Within revTPSS, Sn6S5 [#12] is found to have a theoretical bandgap energy of 0.00 eV. Within vdW-DF-cx, NaHCl2 [#58] (+4.5% axial strain in the [010] direction) is found to have an electron band mass of 0.43 m0. Within DFT-PBEsol, AgCuHgGeSe4 [Ama2] (-1.2% uniaxial strain along [100]) is found to have a volume per atom of 24.5 Å³/atom. SnAl2ZnO6 [#146] was studied in DFT-PBEsol, where its theoretical bandgap energy equals 2.55 eV.